Crystal; Method; Remark; Reaction enthalpy at 298 K [kJ/mol]
gas-phase abstraction Ir(EtCp)(CO)2 + O → Ir(cyclo[C(CHCH3)CHCHCHCH])(CO)2 + OH; r2SCAN-D4//ωB97X-D3(BJ); the same calculation in ωB97M-V missed its lab check on transition metals' reaction enthalpies; -90.0
the gas-phase protolysis HfCl4 + CH3C(O)OH → Hf(CH3C(O)O)Cl3 + HCl; PW6B95-D3(BJ)//ωB97X-D3(BJ); the same calculation in ωB97M-V missed its lab check on transition metals' reaction enthalpies; -15.1